Computed values

According to r²SCAN+rVV10, one HCl molecule in densified amorphous SiO2 (at one cell's bottleneck, in a ring of 9 Si and 9 O atoms, centred 1.99 Å from the nearest atom of the undisturbed glass, closest contact H to O 1.51 Å, at the transition state) (remark: the glass is a bond-switching model; for the intact gas, which may also react with the glass; the top is approximate, as no saddle converged) has a net AIM charge on the molecule of -0.02 e, a bond length of the molecule of 1.348 Å, a maximum atomic displacement of the glass of 0.65 Å and a ΔE_strain of the amorphous host of 1.73 eV.